formula, space group, case, method, remark, surface energy [J/m²]
Nb₅In intermetallic, "P4/mmm, tetragonal", "(1 0 1) face, 9.6 Å thick", DFT (PBEsol), -, 2.33
BaNiCu₂ intermetallic, "R3m, rhombohedral", "(11-20) face, 4.2 Å thick", DFT (PBEsol), -, 1.05
Ag₃Cu₇ intermetallic, "P4/mmm, tetragonal", "(1 1 0) face, 8.0 Å thick", r²SCAN+rVV10, -, 1.65
Ti₃Ga intermetallic, "Pmmn, orthorhombic", "(1 0 0) face, 9.2 Å thick", CHGNet 0.3.0 (machine-learned potential), -, 1.08
VPd2Au2, I4/mmm, "(110) surface, 7.8 Å film", r2SCAN meta-GGA, -, 1.52
CdZn3Se2Te2, P3m1, "(11-20) surface, 4.2 Å film", SevenNet-0 (machine-learned potential), -, 0.12
CdHg₂Te₃ (cadmium mercury telluride), "I-4m2, tetragonal", "(1 0 0) face, 4.6 Å thick", HSE06 hybrid DFT, doubtful: it includes the strain energy of another functional's geometry, 0.12
Mg₅Zn intermetallic, "R32, rhombohedral", "(10-10) face, 6.2 Å thick", HSE06 hybrid DFT, doubtful: it includes the strain energy of another functional's geometry, 0.76
SrScSb (strontium scandium antimonide), "P4/nmm, tetragonal", "(1 0 0) face, 9.0 Å thick", WC, doubtful: it includes the strain energy of another functional's geometry, 0.97
Ti3Al7, C2/m, "(110) surface, 15.0 Å film", r2SCAN meta-GGA, -, 1.84
HfTi₂N₂ (hafnium titanium nitride), "Immm, orthorhombic", "(1 0 0) face, 4.6 Å thick", MACE-MPA-0 (machine-learned potential), -, 2.53
CeIr2Ge2, P4/nmm, "(100) surface, 6.3 Å film", DFT (PBEsol), doubtful: the cell's symmetry or starting geometry may have kept it from a lower structure, 1.65
ScHfZn₂ intermetallic, "Fm-3m, cubic", "(1 1 0) face, 9.3 Å thick", DFT-LDA, doubtful: it includes the strain energy of another functional's geometry, 2.00
CaIrGaAl intermetallic, "R3m, rhombohedral", "(11-20) face, 8.5 Å thick", DFT (PBEsol), -, 1.37
CsTlF₂ (cesium thallium fluoride), "C2/m, monoclinic", "(0 0 1) face, 10.8 Å thick", HSE12s, doubtful: it includes the strain energy of another functional's geometry, 0.29
YFePdSi2, I-4m2, "(100) surface, 5.9 Å film", DFT (PBEsol), doubtful, 2.09